Computed values

Within r²SCAN, MnCdZn14Ge16As24P8 [#1] (anion: P) is found to have an energy change on hydrolysis to give PH3 of -0.53 eV per H₂O.